DFT results

Al₂SiZr (100) surface (I4/mmm), 9.6 Å film; PBEsol; theoretical band gap: 0.00 eV
Mo₈TaW₂ (C2/m); PBEsol; elastic Debye temperature: 430.6 K
GaIn₅Se₅Te (Cm), isolated sheet, 1 layer; LDA (remark: doubtful); electron affinity: 4.59 eV
Al₂IrSc, slab cut parallel to the (001) plane, about 14 Å thick (on the ordered crystal's own axes), with Tl for the outermost Al; HLE17; density of states within about 0.2 eV of the Fermi level: 0.694 states/eV per atom